{"formula": "(101) surface of α-cristobalite SiO2 with 4.9 Q³ silanols/nm²", "case": "band of the Ru-O stretch of OH bonded to Ru (mixed with the skeletal bend at C bonded to O and Ru; skeletal bend at Ru bonded to two C and three O; one mode per cell) at the reacting site after the step O-Ru(C5H5)(CO)2* + H2O → O-Ru(OH)(CO)2* + CpH (earlier: RuCpEt(CO)2 binds at O-H and loses Et as C2H6), 1.6 nm² cell", "xc": "rev-vdW-DF2", "remark": "such values missed their lab check in r2SCAN+rVV10; the product may have lower forms; less sure, as it couples to atoms that were held", "ν̃_harm [cm-1]": 486}